## C₅Hf₂Ta₃ (R3̄m), +1% uniaxial strain along [1-100], other dimensions held
PET-OMat-S (machine-learned potential) results
energy relative to the unstrained cell: 1.839 meV/atom
uniaxial stress, positive in tension: 4.979 GPa

## potassium tetrachloropalladate (P4/mmm), +0.75% biaxial strain in the (001) plane
DFT (r2SCAN) results
energy relative to the unstrained cell: 0.153 meV/atom
mean in-plane stress, positive in tension: 0.245 GPa

## CdZnSSe (Pmm2), +2.4% uniaxial strain along [010]
Stillinger-Weber (force field) results
energy relative to the unstrained cell: 4.167 meV/atom
uniaxial stress, positive in tension: 2.339 GPa

## BST50 (Imm2), +2.4% biaxial strain in the (010) plane
MACE-MPA-0 (machine-learned potential) results
energy relative to the unstrained cell: 6.451 meV/atom
mean in-plane stress, positive in tension: 2.972 GPa

## ordered Mg₀.₂₅Zn₀.₇₅O (I4̄2m), +1.5% biaxial strain in the (100) plane
PET-OMat-S (machine-learned potential) results
energy relative to the unstrained cell: 1.903 meV/atom
mean in-plane stress, positive in tension: 1.619 GPa

## La₂O₁₀Ti₃Zn (I4̄m2), +1% biaxial strain in the (001) plane, other dimensions held
DFT-PBE results
energy relative to the unstrained cell: 2.661 meV/atom
mean in-plane stress, positive in tension: 3.658 GPa

## Br₃Cl₃Cs₂Tl₂ (Fmm2), +1.6% uniaxial strain along [010]
MACE-MPA-0 (machine-learned potential) results
energy relative to the unstrained cell: 0.676 meV/atom
uniaxial stress, positive in tension: 0.336 GPa

## ordered Zr₀.₅Ti₀.₅Si (Pmc2₁), +2% uniaxial strain along [100]
CHGNet 0.3.0 (machine-learned potential) results
energy relative to the unstrained cell: 1.369 meV/atom
uniaxial stress, positive in tension: 1.281 GPa

## ilmenite FeO₃Ti, +1% uniaxial strain along [0001]
SevenNet-0 (machine-learned potential) results
energy relative to the unstrained cell: 0.401 meV/atom
uniaxial stress, positive in tension: 1.195 GPa

## GeSb2SeTe3 (R3m), +1.2% uniaxial strain along [0001]
DFT-PBEsol results
energy relative to the unstrained cell: 0.460 meV/atom
uniaxial stress, positive in tension: 0.496 GPa

## ordered W₀.₇₅Mo₀.₂₅ (P2/m), -1.6% biaxial strain in the (100) plane
PET-OMAD-S (machine-learned potential) results
energy relative to the unstrained cell: 11.29 meV/atom
mean in-plane stress, positive in tension: -7.293 GPa

## Ru₂TiW (P4/mmm), -1.5% biaxial strain in the (001) plane
PET-OMAD-S (machine-learned potential) results
energy relative to the unstrained cell: 6.608 meV/atom
mean in-plane stress, positive in tension: -5.003 GPa

## Bi2Te2S (R-3m), +3.6% biaxial strain in the (0001) plane, other dimensions held
PET-OMAD-S+D3(BJ) (machine-learned potential) results
energy relative to the unstrained cell: 22.68 meV/atom
mean in-plane stress, positive in tension: 3.240 GPa

## MoS₂Se₂W (P6̄m2), +1% biaxial strain in the (0001) plane
rev-vdW-DF2 results
energy relative to the unstrained cell: 2.982 meV/atom
mean in-plane stress, positive in tension: 2.396 GPa

## zircon gadolinium vanadate, -1% biaxial strain in the (110) plane
PET-OMat-S (machine-learned potential) results
energy relative to the unstrained cell: 1.566 meV/atom
mean in-plane stress, positive in tension: -1.753 GPa

## Na₃NbO₈ (I4̄2m), +2% biaxial strain in the (001) plane, other dimensions held
PET-OMAD-S (machine-learned potential) results
energy relative to the unstrained cell: 4.052 meV/atom
mean in-plane stress, positive in tension: 2.459 GPa